scheelite-type OsRbO4 by r2SCAN meta-GGA -> magnitude of CQ(O) 4.23 MHz, highest-frequency O NQR line 1.14 MHz
Cs2SbHCl6 in Cm by r2SCAN+rVV10 -> magnitude of CQ(Sb) 131 MHz, highest-frequency Sb NQR line 37.1 MHz, principal component of the electric field gradient at the hydrogen site 0.68 ×10²¹ V/m², EFG asymmetry (H) 0.00, magnitude of CQ(H) 0.047 MHz, highest-frequency H NQR line 0.035 MHz